Calculated properties

Task: estimate the the study of adsorption in HSE06 (starting from r2SCAN's structures) result for the (-111) surface of CoNi7Si8 in P-1.
Answer: adsorption energy of Cl by HSE06 -1.38 eV

Q: What does the study of adsorption in HSE06 (starting from r2SCAN's structures) give for ZnAl(0001) in R-3m?
A: The adsorption energy of Cl by HSE06 is -0.52 eV.